DFT results

HfZrCu (#129) / Eliashberg theory (on r2SCAN's linear response, with PBEsol's spin-orbit correction) / Sommerfeld coefficient γ in r2SCAN, with any correction for spin-orbit coupling: 4.55 mJ/(mol K²) / superconducting temperature by anisotropic Eliashberg theory in r2SCAN, with any correction for spin-orbit coupling: 0.0 K / electron-phonon coupling λ in r2SCAN, with any correction for spin-orbit coupling: 0.34 / superconducting temperature by isotropic Eliashberg theory in r2SCAN, with any correction for spin-orbit coupling: 0.0 K / product of λ and the phonons' mean square energy: 75 meV² / logarithmic mean energy of the phonons that couple in r2SCAN, with any correction for spin-orbit coupling: 11.9 meV
B19 MoRh (#51), spin-orbit: if heavy / r2SCAN with the coupling to phonons / Sommerfeld coefficient γ in r2SCAN, with any correction for spin-orbit coupling: 5.57 mJ/(mol K²)
Rb3Na2Hg9 (#71) / Eliashberg theory (on r2SCAN's linear response, with PBEsol's spin-orbit correction) / Sommerfeld coefficient γ in r2SCAN, with any correction for spin-orbit coupling: 24.63 mJ/(mol K²) / superconducting temperature by anisotropic Eliashberg theory in r2SCAN, with any correction for spin-orbit coupling: 0.9 K / electron-phonon coupling λ: 0.63 / superconducting temperature by isotropic Eliashberg theory: 0.8 K / London penetration depth without defects in r2SCAN, with any correction for spin-orbit coupling: 94 nm / coherence length without defects in r2SCAN, with any correction for spin-orbit coupling: 462 nm
Sc4GeS3 (#139) / r2SCAN with the coupling to phonons / Sommerfeld coefficient γ in r2SCAN, with any correction for spin-orbit coupling: 9.08 mJ/(mol K²)
beta-strontium disilicide (#141), spin-orbit: if heavy / r2SCAN with the coupling to phonons / Sommerfeld coefficient γ in r2SCAN, with any correction for spin-orbit coupling: 2.76 mJ/(mol K²)
ScNb3N3 (Pm-3m), spin-orbit: if heavy / r2SCAN with the coupling to phonons / Sommerfeld coefficient γ in r2SCAN, with any correction for spin-orbit coupling: 7.91 mJ/(mol K²)
HfTi3N4 (#221) / Eliashberg theory (on r2SCAN's linear response, with PBEsol's spin-orbit correction) / Sommerfeld coefficient γ in r2SCAN, with any correction for spin-orbit coupling: 14.69 mJ/(mol K²) / superconducting temperature by anisotropic Eliashberg theory in r2SCAN, with any correction for spin-orbit coupling: 14.4 K / electron-phonon coupling λ: 0.87 / superconducting temperature by isotropic Eliashberg theory: 13.9 K / spread of the superconducting gap over the Fermi surface in r2SCAN, with any correction for spin-orbit coupling: 34 % / London penetration depth without defects in r2SCAN, with any correction for spin-orbit coupling: 35 nm
Tc5Si3 (#193), spin-orbit: if heavy / r2SCAN with the coupling to phonons / Sommerfeld coefficient γ in r2SCAN, with any correction for spin-orbit coupling: 18.45 mJ/(mol K²)
ZrNbC2 (R-3m), spin-orbit: if heavy / r2SCAN with the coupling to phonons / Sommerfeld coefficient γ in r2SCAN, with any correction for spin-orbit coupling: 4.67 mJ/(mol K²)
LiMg3Ti2B12 (#183), spin-orbit: if heavy / r2SCAN with the coupling to phonons / Sommerfeld coefficient γ in r2SCAN, with any correction for spin-orbit coupling: 9.34 mJ/(mol K²)
Zr3TiN4 (R-3m) / r2SCAN with the coupling to phonons / Sommerfeld coefficient γ in r2SCAN, with any correction for spin-orbit coupling: 11.92 mJ/(mol K²)
Zr11N12 (P-3m1), spin-orbit: if heavy / r2SCAN with the coupling to phonons / Sommerfeld coefficient γ in r2SCAN, with any correction for spin-orbit coupling: 25.59 mJ/(mol K²)
CoRhSi4 (#141), spin-orbit: if heavy / r2SCAN with the coupling to phonons / Sommerfeld coefficient γ in r2SCAN, with any correction for spin-orbit coupling: 6.73 mJ/(mol K²)
Ti3Ru3AsP2 (#174) / r2SCAN with the coupling to phonons / Sommerfeld coefficient γ in r2SCAN, with any correction for spin-orbit coupling: 31.19 mJ/(mol K²)
V3BN (#62) / r2SCAN with the coupling to phonons / Sommerfeld coefficient γ in r2SCAN, with any correction for spin-orbit coupling: 9.11 mJ/(mol K²)
Y2GaP (#63) / r2SCAN with the coupling to phonons / Sommerfeld coefficient γ in r2SCAN, with any correction for spin-orbit coupling: 5.24 mJ/(mol K²)